When AgCdGaF6 [#163] is calculated with r2SCAN meta-GGA, the volume is 14.4 Å³/atom.
When Sc3GaO [C2/m] is calculated with r2SCAN meta-GGA, the electrons outside the atoms per formula unit is 0.23.